r2SCAN+rVV10 predicts that a Zr atom (in C4H14N2OZr; bonded to O and 2 N, and to 3 O of the surface) of the adsorbed product of the step O-Zr(NMe2)3* + H2O → O-Zr(NMe2)2(OH)* + HNMe2 (earlier: Zr(NMe2)4 binds at O-H and loses NMe2 as HNMe2) on amorphous Ta₂O₅ bearing 4.7 OH groups per square nanometer (adsorbed at an areal density of 0.79/nm²) (remark: one small patch, and a learned potential made the glass; the surface is metastable, as it has a lower form; one NMe2 had taken a further hydrogen beforehand, which the equation doesn't show; the product may have lower forms) has a bond length Zr-O of 1.95 Å, a shortest bond length Zr-N of 2.06 Å, a longest bond length Zr-N of 2.35 Å, a shortest bond length Zr-O (to the surface) of 2.11 Å, a longest bond length Zr-O (to the surface) of 2.36 Å and a height above the adsorbate-free surface's top heavy atom of -0.4 Å.